Simulation summary

With LDA, we obtain for a neutral vacant phosphorus site in AlPO4 (space group I-4) (in-plane strain: -1.5% biaxial, plane: (001), cell size: 48 atoms, μ_i = μ_i(pure element)) (remark: doubtful: it includes the strain energy of another functional's geometry) a defect formation energy of 17.1 eV.

With RPBE, we obtain for a (111) film of Zr (about 10 Å thick, with Ti for the outermost Zr) a net moment of 0.6 μB per atom.